Calculated properties

formula	case	functional	remark	result
NH2- and H-passivated Si(100)-(2×1) with one of each on every dimer and the NH2 groups lined up on a single side of the row	reaction Mo(CO)6 → Mo(CO)5* + CO, 1.18 nm² periodic slab, gas held at 10 Pa	transition-state theory on optB88-vdW//r2SCAN+rVV10	r2SCAN+rVV10 missed its lab check on sticking probabilities	log₁₀ of the net reaction rate per surface site (s⁻¹) at 150 °C, side reactions ignored -9.3; log₁₀ of the net reaction rate per surface site (s⁻¹) at 250 °C, side reactions ignored -7.6; log₁₀ of the net reaction rate per surface site (s⁻¹) at 350 °C, side reactions ignored -6.4; log₁₀ of the net reaction rate per surface site (s⁻¹) at 450 °C, side reactions ignored -5.5
clean W(110)	reaction [C4H9S]* + WCl5 → Cl* + [C4H9S]WCl4 at a full inhibitor layer of butanethiol (bound by BuSH → C4H9S* + ½ H2; 6.1 per nm²), 1.48 nm² periodic slab, gas held at 10 Pa	transition-state theory on optB88-vdW//r2SCAN+rVV10	not checked against measurements; a higher saddle may lie on the way; an inhibitor lifts off the surface, over an unknown barrier; from a constrained structure, not a true saddle; includes a rearrangement of the surface; the adsorbed precursor is ionized, so this holds only at about one per cell; the top may be a constrained point on the way into the layer; with estimated vibrations	Arrhenius activation energy of the reaction from the adsorbed state at 400 °C 2.69 eV; common logarithm of the forward reaction rate coefficient (per second, from the adsorbed state) at 400 °C -7.5
amorphous HfO2 film surface with an areal OH density of 6.7/nm²	reaction O-H* + GaCl3 → O-GaCl2* + HCl, slab cell with a surface area of 1.19 nm²	ωB97M-V//r2SCAN+rVV10	r2SCAN+rVV10 missed its lab check on barriers; a lower path may exist; one patch of a glass that a learned potential made; the products lie above the transition state; the saddle covers only an earlier part of the step	energy of the transition state with respect to the separated reactants -1.16 eV
bare Ru(0001)	reaction HfCl4 → HfCl3* + Cl* at a full inhibitor layer of 1,3-diisopropylimidazol-2-ylidene (bound by IiPr → C9H15N2* + ½ H2; 1.9 per nm²), less one molecule per cell,, 1.57 nm² cell, gas at 10 Pa	transition-state theory on rev-vdW-DF2//r2SCAN+rVV10	not checked against measurements; the product can fall back, so it assumes a further step that takes 1 s; with estimated vibrations	log₁₀ of the net reaction rate per surface site (s⁻¹) at 150 °C, side reactions ignored -0.1; log₁₀ of the net reaction rate per surface site (s⁻¹) at 250 °C, side reactions ignored 0.1; log₁₀ of the net reaction rate per surface site (s⁻¹) at 350 °C, side reactions ignored 0.1